[r²SCAN] ordered In₀.₅Al₀.₅ (P1̄), at the lattice parameters of InSn: electronic density of states near the Fermi level (within about 0.2 eV) = 0.448 states/eV per atom, average vF = 13.88 10⁵ m/s, orientationally averaged unscreened plasma frequency = 10.44 eV, direction-averaged resistivity scaling figure of merit (ρ0λ) = 7.228 10⁻¹⁶ Ω m²
[DFT-LDA] 1T-PdSe₂ (P3̄m1), shear strain of +2.25% between the [0001] and [11̄00] directions: electronic density of states near the Fermi level (within about 0.2 eV) = 0.413 states/eV per atom, average vF = 5.172 10⁵ m/s, E_strained − E_unstrained = 0.929 meV atom⁻¹, shearing stress = 0.808 GPa
[GGA-PBEsol] Fe₂Co₃Ni (C2/m): electronic density of states near the Fermi level (within about 0.2 eV) = 0.891 states/eV per atom, electron spin polarization in an energy window around EF = -58.98 %, Voigt–Reuss–Hill shear modulus = 93.01 GPa, polycrystalline Young's modulus (Hill) = 245.1 GPa, largest single-site spin moment (m_max) = 2.590 μ_B, Poisson's ratio (Voigt–Reuss–Hill average) = 0.318
[DFT-LDA] Ta₂V₃Co (R3̄m): electronic density of states near the Fermi level (within about 0.2 eV) = 1.122 states/eV per atom
[SCAN] Ti2AlC MAX phase (P63/mmc): electronic density of states near the Fermi level (within about 0.2 eV) = 0.320 states/eV per atom
[optB88-vdW] PtTe (R3m): electronic density of states near the Fermi level (within about 0.2 eV) = 0.531 states/eV per atom
[r²SCAN+rVV10] Cr₂InB₂ (Cmmm), +3% [010] uniaxial strain: electronic density of states near the Fermi level (within about 0.2 eV) = 0.704 states/eV per atom
[MS-PBEl] AlYSn₂ (I4/mmm), at the lattice parameters of MgYSn₂: electronic density of states near the Fermi level (within about 0.2 eV) = 0.440 states/eV per atom, average vF = 7.829 10⁵ m/s
[DFT-LDA] CuAl (Pm3̄m), (001) biaxial strain, ε = +1.6%: electronic density of states near the Fermi level (within about 0.2 eV) = 0.291 states/eV per atom, average vF = 9.071 10⁵ m/s, average in-plane normal stress (+ tensile, − compressive) = -1.910 GPa
[r²SCAN] BaGe₂ (P3̄m1): electronic density of states near the Fermi level (within about 0.2 eV) = 0.096 states/eV per atom
[MS-B86bl] TaGe (Cmcm), at the lattice parameters of HfGe: electronic density of states near the Fermi level (within about 0.2 eV) = 0.683 states/eV per atom
[AM05] ordered Sn₀.₅Ge₀.₅Pb₃ (P3m1): electronic density of states near the Fermi level (within about 0.2 eV) = 0.296 states/eV per atom
[HSE] Y₂HfP₃ (P3̄m1): electronic density of states near the Fermi level (within about 0.2 eV) = 0.215 states/eV per atom, Voigt–Reuss–Hill shear modulus = 77.39 GPa, polycrystalline Young's modulus (Hill) = 188.0 GPa, elastic constant C11 = 206.9 GPa, elastic constant C12 = 52.16 GPa, elastic constant C13 = 69.61 GPa
[SCAN] Hf2ZnIn (P4/mmm): electronic density of states near the Fermi level (within about 0.2 eV) = 0.769 states/eV per atom, average vF = 3.492 10⁵ m/s
[vdW-DF3-opt2] ZrCu₅P (P4/mmm), at the lattice parameters of ZrIr₅P: electronic density of states near the Fermi level (within about 0.2 eV) = 0.692 states/eV per atom
[GGA-PBEsol] SrMgCu₂Zn₂ (P3̄m1), at the lattice parameters of SrMgAu₂Zn₂: electronic density of states near the Fermi level (within about 0.2 eV) = 0.435 states/eV per atom
[GGA-PBEsol] Hf2Ru3Ni (R-3m): electronic density of states near the Fermi level (within about 0.2 eV) = 1.119 states/eV per atom, Voigt–Reuss–Hill shear modulus = 73.42 GPa, polycrystalline Young's modulus (Hill) = 199.5 GPa, elastic constant C11 = 333.8 GPa, elastic constant C12 = 221.6 GPa, elastic constant C13 = 161.5 GPa
[r²SCAN] Ru2RhAl3 (Cmmm): electronic density of states near the Fermi level (within about 0.2 eV) = 0.609 states/eV per atom
[r²SCAN] EuPd₂Pt₂Ag (Imm2): electronic density of states near the Fermi level (within about 0.2 eV) = 1.235 states/eV per atom, electron spin polarization in an energy window around EF = 49.83 %, Voigt–Reuss–Hill shear modulus = 54.60 GPa, polycrystalline Young's modulus (Hill) = 145.1 GPa, largest single-site spin moment (m_max) = 6.681 μ_B, Poisson's ratio (Voigt–Reuss–Hill average) = 0.329
[GGA-PBEsol] Sc3IrGa2AlGe2 (Amm2): electronic density of states near the Fermi level (within about 0.2 eV) = 0.289 states/eV per atom, Voigt–Reuss–Hill shear modulus = 75.80 GPa, polycrystalline Young's modulus (Hill) = 186.4 GPa, Poisson's ratio (Voigt–Reuss–Hill average) = 0.230, vL (polycrystal) = 5.586 km s⁻¹, transverse sound velocity vt of the polycrystalline aggregate = 3.309 km s⁻¹
[BEEF-vdW] Ti₂VSi₂ (P4/mbm), -1% [110] uniaxial strain: electronic density of states near the Fermi level (within about 0.2 eV) = 0.557 states/eV per atom, E_strained − E_unstrained = 1.225 meV atom⁻¹, uniaxial stress (+ tensile, − compressive) = -2.745 GPa
[r²SCAN] Pd₂In₃ (P3̄m1), +2.4% [0001] uniaxial strain: electronic density of states near the Fermi level (within about 0.2 eV) = 0.271 states/eV per atom, uniaxial stress (+ tensile, − compressive) = 3.062 GPa
[AM05] LuNiGa (P6̄m2), at the lattice parameters of LaNiGa: electronic density of states near the Fermi level (within about 0.2 eV) = 0.793 states/eV per atom, average vF = 5.050 10⁵ m/s, largest single-site spin moment (m_max) = 0.000 μ_B
[AM05] VNiIrPt (Pmmm): electronic density of states near the Fermi level (within about 0.2 eV) = 1.107 states/eV per atom, average vF = 2.285 10⁵ m/s, electron spin polarization in an energy window around EF = 26.75 %, largest single-site spin moment (m_max) = 0.335 μ_B
[SCAN+rVV10] V₅Fe (Cmmm): electronic density of states near the Fermi level (within about 0.2 eV) = 0.898 states/eV per atom
[rev-vdW-DF2] TiPtAu (I4mm): electronic density of states near the Fermi level (within about 0.2 eV) = 0.482 states/eV per atom, average vF = 3.971 10⁵ m/s
[DFT-LDA] BaSc₂AgZn (I4mm): electronic density of states near the Fermi level (within about 0.2 eV) = 1.268 states/eV per atom
[WC] Na₂CuAsTe₄ (I4̄2m): electronic density of states near the Fermi level (within about 0.2 eV) = 0.682 states/eV per atom
[r²SCAN] Ru₂AuAl₃ (P4/mmm), at the lattice parameters of Ru₂CuAl₃: electronic density of states near the Fermi level (within about 0.2 eV) = 0.207 states/eV per atom, orientationally averaged unscreened plasma frequency = 5.596 eV, ωp (basal plane) = 6.098 eV, Drude plasma frequency for light polarized along c = 4.425 eV, direction-averaged resistivity scaling figure of merit (ρ0λ) = 14.05 10⁻¹⁶ Ω m², in-plane ρλ product = 11.70 10⁻¹⁶ Ω m²
[GGA-PBEsol] WGe (P2₁3), -3% [111] uniaxial strain: electronic density of states near the Fermi level (within about 0.2 eV) = 0.611 states/eV per atom, E_strained − E_unstrained = 14.46 meV atom⁻¹, uniaxial stress (+ tensile, − compressive) = -10.12 GPa
[LDA (VWN)] GaZn2Ge (R3m), on the lattice of GaAl2Ge: electronic density of states near the Fermi level (within about 0.2 eV) = 0.407 states/eV per atom, average vF = 10.53 10⁵ m/s
[HSE12s] Ti₂O (Pnnm), at the lattice parameters of Zr₂O: electronic density of states near the Fermi level (within about 0.2 eV) = 0.425 states/eV per atom